- Sc-substituted wurtzite AlN (16.7% cation-site substitution), (0001) film at 0% biaxial strain, one quasi-random Al40Sc8N48 cell, uniform polarization reversal through the layered hexagonal structure: r²SCAN (remark: not checked against measurements) transition-state energy for polarization switching, relative to the initial polar state 337.5 meV per formula unit, relative energy of the reversed state (initial state = 0, dopants not redistributed) 1.1 meV per formula unit
- H₃PO₄-induced splitting of Si(OSiH₃)₂(OH)-OSiH₃ (SiO₂ model cluster) at its Si–O bond under aqueous conditions, 3 further explicit waters, etchant at 1 mol/L, associative path: ωB97M-V/SMD//B3LYP-D4 (remark: this method missed its lab check; in ωB97M-V/SMD it lies below a neighboring minimum, so is no barrier from that side) Gibbs energy change at 25 °C on going from the separated reactants to transition state 1 (Si-O formation accompanied by 2 H transfers) 71.1 kJ mol⁻¹
- gas-phase dissociation ZnMe(OSiH3) → Zn(OSiH3) + CH3: PBE0-D3(BJ)//ωB97X-D3(BJ) (remark: not checked against measurements) dissociation energy at 0 K 3.19 eV
- Fe-doped m-Hf₀.₅Zr₀.₅O₂ (P21/c), 18.8 cat% Fe, with 4.69% compensating O vacancies, stress-free, one quasi-random Hf13Zr13Fe6O61 cell: GGA-PBEsol (remark: not checked against measurements; an electronic state is unsure) shortest cell edge in the pseudocubic setting 5.108 Å, pseudocubic lattice parameter b_pc, with a_pc ≤ b_pc ≤ c_pc 5.133 Å, longest cell edge in the pseudocubic setting 5.276 Å
- a-InGaZnO₄ at a low density of 5.53 g/cm³, O atom (bonded to 2 Ga and 1 Zn; 3.41 Å from the defect) at an O vacancy holding one H (charge -1; as H on metal; the missing O was bonded to 1 In, 2 Ga and 1 Zn; nearest metals Ga at 1.8 Å, In at 2.5 Å, Ga at 2.5 Å, Zn at 2.7 Å and Zn at 2.9 Å): HSE06 on r2SCAN geometries (remark: such values missed their lab check; a learned potential made the glass; it may ionize in a larger cell; metals trap two of the electrons, and in HSE06 such forms are almost never as stable as charge +1; includes a lasting rearrangement of the glass) ¹⁷O quadrupolar coupling constant C_Q 5.17 MHz
- gas-phase reaction WOI3 → WOI2 + I: ωB97M(2)//PBE0-D3(BJ) (remark: not checked against measurements) enthalpy of reaction at 298 K 250.0 kJ mol⁻¹
- TiI adsorbed on Si-terminated C49-TiSi2(021) (axes a < c < b): RPBE//rev-vdW-DF2 (remark: the same calculation in rev-vdW-DF2 missed its lab check) E_form (ref. Ti(s), HI(g), H₂(g)) -2.37 eV
- V_Ga in the near-interface region of an amorphous Al₂O₃/amorphous InGa₃Zn₂O₈ heterostructure, 2.2 Å into the amorphous InGa3Zn2O8 from interface 1: HSE (remark: one site in one model; includes a wider rearrangement of the stack; this method missed its lab check) (+1/0) charge transition level above the VBM of amorphous InGa₃Zn₂O₈ 1.07 eV, (0/-1) charge transition level above the VBM of amorphous InGa₃Zn₂O₈ 1.49 eV